## beta1-Cu3Al in Fm-3m, dilute Ca solute
r²SCAN results
ΔH_sol(Ca on Al site): 1.44 eV
solution energy of Ca on the Al site at saturation: 2.12 eV
change in supercell volume on replacing one aluminum atom with calcium: 12.6 Å^3